According to DD-r²SCAN, vanadium (V, which isn't a vacancy) on Si's site next to a vacancy of C in 4H-SiC (P63mc) (on the hexagonal site of C and the quasi-cubic site of Si, net spin 1 μB at charge +2 and 2 μB at charge +1, in a metastable form at charge +1) (remark: such values missed their lab check) has a full width at half maximum of the emission band at 0 K for electron capture at charge +2 of 0.38 eV.
According to HISS, a substitutional Zr impurity at the Al site (Zr<sub>Al</sub>) in α-alumina (R-3c) (net spin 1 μB at charge 0 and 2 μB at charge -1) (remark: such values missed their lab check) has an emission linewidth at 0 K for hole capture by the -1 charge state of 0.71 eV.